* Bi6TiO8(PO4)2 (C2): HSE06 net spin moment 0.0 μB per atom